Calculated properties

Task: estimate the scalar-relativistic ωB97M-V result for the niobium–platinum neutral-atom pair in isolation (b = 0 trajectory on the lowest electronic state found, as a function of relative translational energy) (remark: not checked against measurements).
Answer: distance of closest approach at 300 eV 0.956 angstrom, distance of closest approach at 1000 eV 0.724 angstrom and distance of closest approach at 3000 eV 0.530 angstrom

Task: estimate the scalar-relativistic LDA result for an isolated pair of neutral S and Sb atoms (lowest electronic state found, head-on collision, by centre-of-mass energy) (remark: not checked against measurements).
Answer: distance of closest approach at 1000 eV 0.575 angstrom and distance of closest approach at 3000 eV 0.3874 angstrom

Task: estimate the scalar-relativistic Hartree-Fock result for the copper–yttrium neutral-atom pair in isolation (b = 0 trajectory on the lowest electronic state found, as a function of relative translational energy) (remark: not checked against measurements).
Answer: distance of closest approach at 3 eV 1.966 angstrom, distance of closest approach at 10 eV 1.584 angstrom, distance of closest approach at 30 eV 1.305 angstrom, distance of closest approach at 100 eV 1.031 angstrom, distance of closest approach at 300 eV 0.807 angstrom and distance of closest approach at 1000 eV 0.603 angstrom

Task: estimate the scalar-relativistic Hartree-Fock result for an isolated pair of neutral S and Pb atoms (lowest electronic state found, head-on collision, by centre-of-mass energy) (remark: not checked against measurements; lacks spin-orbit coupling, which matters here).
Answer: distance of closest approach at 1 eV 1.870 angstrom, distance of closest approach at 3 eV 1.791 angstrom, distance of closest approach at 10 eV 1.626 angstrom, distance of closest approach at 30 eV 1.403 angstrom and distance of closest approach at 100 eV 1.110 angstrom

Task: estimate the scalar-relativistic PBE0 result for the vanadium–rubidium neutral-atom pair in isolation (b = 0 trajectory on the lowest electronic state found, as a function of relative translational energy) (remark: not checked against measurements).
Answer: distance of closest approach at 1 eV 2.248 angstrom, distance of closest approach at 3 eV 1.940 angstrom, distance of closest approach at 10 eV 1.629 angstrom, distance of closest approach at 30 eV 1.352 angstrom, distance of closest approach at 100 eV 1.057 angstrom and distance of closest approach at 300 eV 0.810 angstrom

Q: What does scalar-relativistic CCSD(T) give for the aluminum–gallium neutral-atom pair in isolation (b = 0 trajectory on the lowest electronic state found, as a function of relative translational energy) (remark: not checked against measurements)?
A: The distance of closest approach at 1 eV is 1.857 angstrom, the distance of closest approach at 3 eV is 1.717 angstrom, the distance of closest approach at 10 eV is 1.472 angstrom, the distance of closest approach at 30 eV is 1.186 angstrom, the distance of closest approach at 100 eV is 0.898 angstrom and the distance of closest approach at 300 eV is 0.684 angstrom.

Q: What does scalar-relativistic MP2 give for the titanium–nickel neutral-atom pair in isolation (b = 0 trajectory on the lowest electronic state found, as a function of relative translational energy) (remark: not checked against measurements; far from CCSD(T), as second order isn't enough)?
A: The distance of closest approach at 1 eV is 1.404 angstrom, the distance of closest approach at 3 eV is 1.352 angstrom, the distance of closest approach at 10 eV is 1.257 angstrom and the distance of closest approach at 30 eV is 1.111 angstrom.

Q: What does scalar-relativistic ωB97M-V give for the beryllium–bismuth neutral-atom pair in isolation (b = 0 trajectory on the lowest electronic state found, as a function of relative translational energy) (remark: not checked against measurements)?
A: The distance of closest approach at 300 eV is 0.627 angstrom, the distance of closest approach at 1000 eV is 0.4104 angstrom and the distance of closest approach at 3000 eV is 0.2619 angstrom.

Task: estimate the scalar-relativistic LDA result for the lanthanum–tungsten neutral-atom pair in isolation (b = 0 trajectory on the lowest electronic state found, as a function of relative translational energy) (remark: not checked against measurements; lacks spin-orbit coupling, which matters here).
Answer: distance of closest approach at 1 eV 1.790 angstrom, distance of closest approach at 3 eV 1.743 angstrom, distance of closest approach at 10 eV 1.632 angstrom, distance of closest approach at 30 eV 1.467 angstrom and distance of closest approach at 100 eV 1.232 angstrom

Task: estimate the scalar-relativistic LDA result for the chlorine–platinum neutral-atom pair in isolation (b = 0 trajectory on the lowest electronic state found, as a function of relative translational energy) (remark: not checked against measurements).
Answer: distance of closest approach at 300 eV 0.833 angstrom, distance of closest approach at 1000 eV 0.602 angstrom and distance of closest approach at 3000 eV 0.4248 angstrom

Q: What does scalar-relativistic PBE0 give for the vanadium–lead neutral-atom pair in isolation (b = 0 trajectory on the lowest electronic state found, as a function of relative translational energy) (remark: not checked against measurements; lacks spin-orbit coupling, which matters here)?
A: The distance of closest approach at 1 eV is 2.083 angstrom, the distance of closest approach at 3 eV is 1.940 angstrom, the distance of closest approach at 10 eV is 1.714 angstrom, the distance of closest approach at 30 eV is 1.456 angstrom and the distance of closest approach at 100 eV is 1.160 angstrom.

Task: estimate the scalar-relativistic r²SCAN result for the silicon–sulfur neutral-atom pair in isolation (b = 0 trajectory on the lowest electronic state found, as a function of relative translational energy) (remark: not checked against measurements).
Answer: distance of closest approach at 1000 eV 0.4157 angstrom and distance of closest approach at 3000 eV 0.2506 angstrom

Task: estimate the scalar-relativistic PBE0 result for an isolated pair of neutral Mn and Os atoms (lowest electronic state found, head-on collision, by centre-of-mass energy) (remark: not checked against measurements; lacks spin-orbit coupling, which matters here).
Answer: distance of closest approach at 1 eV 1.789 angstrom, distance of closest approach at 3 eV 1.632 angstrom, distance of closest approach at 10 eV 1.448 angstrom, distance of closest approach at 30 eV 1.268 angstrom and distance of closest approach at 100 eV 1.051 angstrom

Task: estimate the scalar-relativistic LDA result for an isolated pair of neutral Al and Tl atoms (lowest electronic state found, head-on collision, by centre-of-mass energy) (remark: not checked against measurements; lacks spin-orbit coupling, which matters here).
Answer: distance of closest approach at 1 eV 1.931 angstrom, distance of closest approach at 3 eV 1.811 angstrom, distance of closest approach at 10 eV 1.591 angstrom, distance of closest approach at 30 eV 1.338 angstrom and distance of closest approach at 100 eV 1.058 angstrom

Task: estimate the scalar-relativistic PBE0 result for the argon–silver neutral-atom pair in isolation (b = 0 trajectory on the lowest electronic state found, as a function of relative translational energy) (remark: not checked against measurements).
Answer: distance of closest approach at 1000 eV 0.577 angstrom and distance of closest approach at 3000 eV 0.3923 angstrom

Q: What does scalar-relativistic MP2 give for the helium–titanium neutral-atom pair in isolation (b = 0 trajectory on the lowest electronic state found, as a function of relative translational energy) (remark: not checked against measurements)?
A: The distance of closest approach at 1000 eV is 0.2101 angstrom and the distance of closest approach at 3000 eV is 0.1082 angstrom.

Q: What does scalar-relativistic CCSD(T) give for an isolated pair of neutral Hg and Tl atoms (lowest electronic state found, head-on collision, by centre-of-mass energy) (remark: not checked against measurements; lacks spin-orbit coupling, which matters here)?
A: The distance of closest approach at 1 eV is 2.370 angstrom, the distance of closest approach at 3 eV is 2.152 angstrom, the distance of closest approach at 10 eV is 1.883 angstrom, the distance of closest approach at 30 eV is 1.625 angstrom and the distance of closest approach at 100 eV is 1.336 angstrom.

Q: What does scalar-relativistic MP2 give for the yttrium–barium neutral-atom pair in isolation (b = 0 trajectory on the lowest electronic state found, as a function of relative translational energy) (remark: not checked against measurements; less sure, as one determinant describes the pair poorly)?
A: The distance of closest approach at 3 eV is 2.249 angstrom.

Task: estimate the scalar-relativistic Hartree-Fock result for the scandium–niobium neutral-atom pair in isolation (b = 0 trajectory on the lowest electronic state found, as a function of relative translational energy) (remark: not checked against measurements).
Answer: distance of closest approach at 3000 eV 0.3927 angstrom

Q: What does scalar-relativistic r²SCAN give for the selenium–strontium neutral-atom pair in isolation (b = 0 trajectory on the lowest electronic state found, as a function of relative translational energy) (remark: not checked against measurements)?
A: The distance of closest approach at 1 eV is 1.958 angstrom, the distance of closest approach at 3 eV is 1.878 angstrom, the distance of closest approach at 10 eV is 1.697 angstrom, the distance of closest approach at 30 eV is 1.441 angstrom, the distance of closest approach at 100 eV is 1.131 angstrom and the distance of closest approach at 300 eV is 0.860 angstrom.

Q: What does scalar-relativistic ωB97M-V give for the tungsten–rhenium neutral-atom pair in isolation (b = 0 trajectory on the lowest electronic state found, as a function of relative translational energy) (remark: not checked against measurements)?
A: The distance of closest approach at 300 eV is 0.980 angstrom, the distance of closest approach at 1000 eV is 0.758 angstrom and the distance of closest approach at 3000 eV is 0.578 angstrom.

Q: What does scalar-relativistic PBE0 give for the cobalt–selenium neutral-atom pair in isolation (b = 0 trajectory on the lowest electronic state found, as a function of relative translational energy) (remark: not checked against measurements)?
A: The distance of closest approach at 1 eV is 1.644 angstrom, the distance of closest approach at 3 eV is 1.576 angstrom, the distance of closest approach at 10 eV is 1.433 angstrom, the distance of closest approach at 30 eV is 1.240 angstrom, the distance of closest approach at 100 eV is 0.999 angstrom and the distance of closest approach at 300 eV is 0.788 angstrom.

Q: What does scalar-relativistic MP2 give for the helium–iron neutral-atom pair in isolation (b = 0 trajectory on the lowest electronic state found, as a function of relative translational energy) (remark: not checked against measurements)?
A: The distance of closest approach at 1000 eV is 0.219 angstrom and the distance of closest approach at 3000 eV is 0.1177 angstrom.

Task: estimate the scalar-relativistic ωB97M-V result for an isolated pair of neutral Si and Os atoms (lowest electronic state found, head-on collision, by centre-of-mass energy) (remark: not checked against measurements; lacks spin-orbit coupling, which matters here).
Answer: distance of closest approach at 1 eV 1.669 angstrom, distance of closest approach at 3 eV 1.608 angstrom, distance of closest approach at 10 eV 1.474 angstrom, distance of closest approach at 30 eV 1.282 angstrom, distance of closest approach at 100 eV 1.031 angstrom and distance of closest approach at 300 eV 0.801 angstrom